{"compound": "RbZnTiOF5", "space_group": "Imma", "method": "PBE0", "high-frequency dielectric constant ε∞": 2.58, "frequency of the softest optical mode at the Brillouin-zone center [cm⁻¹]": -276, "highest phonon frequency at Γ with the non-analytical term correction [cm⁻¹]": 897}
{"compound": "1T-NbSe2", "method": "r2SCAN+rVV10", "total magnetic moment per atom [μB/atom]": 0.0}
{"compound": "Sb4O5F2", "space_group": "P21/c", "method": "r2SCAN+D4", "E_f [eV/atom]": -1.7}
{"compound": "Cu5Te4", "space_group": "P3m1", "method": "r²SCAN", "E_f [eV/atom]": 0.0}
{"compound": "(010) HfSn3O8 surface", "space_group": "Cmmm", "method": "r²SCAN", "surface energy [J/m²]": 1.2}
{"compound": "TiMo2C2", "space_group": "P-3m1", "system": "(0001) surface", "method": "GGA-PBEsol", "work function Φ [eV]": 4.8}
{"compound": "CdBr", "space_group": "P6_3/mmc", "system": "temperature: 600, bands: hse06, carriers: holes, doping: 19", "method": "r2SCAN's bands fitted to HSE06's (with spin-orbit coupling)", "bandgap of the input band structure (HSE06 with SOC) [eV]": 2.30}
{"compound": "Cr2Al4SiB2", "space_group": "Cmmm", "method": "r²SCAN", "maximum on-site magnetic moment [μ_B]": 0.60, "magnetization [T]": 0.00, "absolute value of the spin polarization at EF [%]": 0.00, "energy advantage of parallel spin alignment over the best alternative arrangement [meV per magnetic atom]": -9}